Simulation summary

We ran r2SCAN on r2SCAN+rVV10 geometries on the reaction Si-C + H2 → Si-H + H-C of one molecule with one Si-C bond in hydrogenated amorphous silicon carbonitride (SiCN:H) with 21% H (modelled as Si46N32C26H28) (at one 1.9 Å bond picked for a low product, with the attacked Si bonded to 2 N and 2 C, and the leaving C to 3 Si at angles of 110° and 117° to the bond) (remark: not checked against measurements; the glass is a bond-switching model; this glass's gap and easiest reactions may be those of defects) and found that its pre-reactive complex energy relative to the separated reactants (free molecule and empty glass) is 0.89 eV.